When Ge(Bi) (site 2 of 2) in barium bismuth oxide (space group P-1) (1/6 substitution) is calculated with PBEsol, the a is 6.034 Å, the lattice parameter b is 6.039 Å, the unit-cell parameter c is 6.056 Å, the average distance from the dopant site to its 6 nearest neighbors is 1.967 Å and the change in average atomic volume is -4.423 %. When MoV4SSe9 (space group R3m) is calculated with PBEsol+DMFT, the largest long-lived d-shell local moment in the paramagnetic state is 0.648 Bohr magnetons and the largest instantaneous d-shell magnetic moment is 1.901 Bohr magnetons. We ran HSE06 on Y(La) (next to 3 S and 3 Se) in AsLa8S3Se4 (space group R-3m) (1/16 substitution) and found that its electronic density of states near the Fermi level (within about 0.4 eV) is 0.380 states/eV per atom. When ordered Hf0.5Zr2.5AlN (space group Amm2) is calculated with HSE06, the volume per atom is 17.2 Å3/atom. We ran PBEsol on AgCo2Sn4(10-11) surface (space group R-3m) (7.1 Å slab) and found that its calculated band-gap energy is 0.00 eV. We ran HSE06 on the (010) surface of Cu2GeS3 (space group Fdd2) (16.7 Å film) and found that its IP is 5.76 eV. We ran r2SCAN+D3(BJ) on the (100) surface of Be4B (space group P4/nmm) (8.3 Å film) and found that its vacuum work function is 4.93 eV. We ran PBEsol on As2HfMn4 (space group P42/mnm) and found that its a is 6.938 Å, its unit-cell parameter c is 3.741 Å, its density ρ is 10.11 g/cc, its average nearest-neighbor distance is 2.371 Å and its minimum interatomic distance is 2.299 Å. When FH3K4(100) surface (space group I4/mmm) (8.2 Å slab) is calculated with HSE06, the calculated minimum direct band gap is 3.968 eV. We ran M11-L on hcp copper and found that its electronic density of states near the Fermi level (within about 0.4 eV) is 0.293 states/eV per atom. When Ga2La2Zn3 (space group C2/m) is calculated with HSE06, the calculated band-gap energy is 0.00 eV. We ran HSEsol+SOC on CsF7HI(010) surface (space group P-1) (15.5 Å slab) and found that its calculated band-gap energy is 5.95 eV. We ran PBEsol on F6KLiRhTl (space group F-43m) and found that its bulk modulus B0 is 53 GPa. When Ni substituting for Au (8-fold site) in Sr3Au9Ag2 (space group C2/m) (1 in 18) is calculated with PBEsol, the electronic density of states near the Fermi level (within about 0.4 eV) is 0.346 states/eV per atom. When neutral Vac(P) in CrLaO8P2 (space group P-3) (36-atom supercell) is calculated with HSE06, the calculated largest energy gap near the Fermi level is 1.209 eV, the calculated highest occupied to lowest unoccupied eigenvalue gap is 0.759 eV, the total spin moment per cell is 4 Bohr magnetons and the max. atomic spin moment ms is 1.390 Bohr magnetons. We ran SCAN+rVV10 on α-La2O9W2 (remark: doubtful: it includes the strain energy of another functional's geometry) and found that its enthalpy of formation is -3.09 eV/atom. In the lab, it shows a formation enthalpy of -3707 kJ/mol, or -2.955 eV/atom. When I substituting for Te (4-fold site) in Hf3PTe3 (space group P21/m) (1 in 12) is calculated with r2SCAN+D3(BJ)-ATM+SOC, the electronic density of states near the Fermi level (within about 0.4 eV) is 0.358 states/eV per atom. We ran HSE06 on H6Mg2Ru(111) surface (space group Fm-3m) (7.6 Å slab) and found that its IP is 6.11 eV. When neutral P(Bi) in BiPTi2 (space group P63/mmc) (32-atom supercell) is calculated with PBEsol, the electronic density of states near the Fermi level (within about 0.4 eV) is 0.572 states/eV per atom. When Ge(Si) in PtSi3Y2 (space group P6/mmm) (1/12 substitution) is calculated with r2SCAN, the electronic density of states near the Fermi level (within about 0.4 eV) is 0.303 states/eV per atom. When neutral Va(V) in NiPV (space group P-62m) (27-atom supercell) is calculated with r2SCAN, the mean outward NN displacement Δr around the defect is -0.014 Å and the largest displacement of a host atom is 0.049 Å. When AsAuN2Ti4 (space group P-6m2) is calculated with PBEsol, the elastic stiffness c33 is 340.1 GPa, the elastic stiffness c44 is 91.95 GPa, the polycrystalline Poisson's ratio ν (Hill average) is 0.311, the polycrystalline longitudinal sound velocity is 6.172 km/s, the S-wave velocity of the polycrystalline material is 3.232 km/s and the elastic-constant Debye temperature TD is 460.4 K. When SC16 gallium monoarsenide(001) surface (3.5 Å slab) is calculated with WC, the IP is 5.45 eV. When GaAs (F-43m) is measured, the ionisation energy is 5.58 eV ((001) face, c(4x4) reconstruction, work function plus Fermi level position 0.73 eV). We ran SG4 on I(Te) in AuSbTe2 (space group Cmmm) (1/16 substitution) (remark: doubtful: it includes the strain energy of another functional's geometry) and found that its substitution energy is 0.44 eV. We ran PBEsol+DMFT on Co2Cu2Ni (space group I4mm) and found that its largest long-lived d-shell local moment in the paramagnetic state is 1.151 Bohr magnetons, its largest instantaneous d-shell magnetic moment is 1.674 Bohr magnetons and its quasiparticle mass renormalization is 2.890. When neutral Cu(Hf) (8-fold site) in Cu3Hf5 (space group P4/mmm) (32-atom simulation cell, Hf-rich chemical potentials) is calculated with MACE-MPA-0 (machine-learned potential), the defect formation energy is 0.87 eV. When neutral Cu(i) in AtCsMnO6 (space group P312) (27-atom supercell) is calculated with r2SCAN, the largest displacement of a host atom is 0.274 Å. When Al5Co2IrNi2(110) surface (space group P4mm) (4.1 Å slab) is calculated with HSE06 (remark: doubtful: it includes the strain energy of another functional's geometry), the surface energy γ is 1.84 J m-2. We ran SG4 on OsRuTe4(110) surface (space group P2/m) (12.8 Å slab) and found that its electron affinity (EA) is 4.11 eV. We ran r2SCAN on Pd2Y3(100) surface (space group P4/mbm) (15.4 Å slab) and found that its average nearest-neighbor distance is 2.878 Å, its film thickness (nucleus to nucleus) is 13.84 Å and its minimum interatomic distance is 2.779 Å. When Nb substituting for Te (site 1 of 2) in YAgTe2O8 (space group I-4) (1 in 8) is calculated with optB86b-vdW (remark: doubtful: the moment doesn't fit the electron count, so bands are partly filled on this k-mesh), the total spin moment per cell is 0.556 Bohr magnetons and the max. atomic spin moment ms is 0.162 Bohr magnetons. When neutral Vac(Mg) (next to 8 Mg, 5 Pt and 2 Zr) in Mg3Pt2Zr (space group Pmc21) (24-atom supercell) is calculated with HSE06, the electronic density of states near the Fermi level (within about 0.4 eV) is 0.435 states/eV per atom.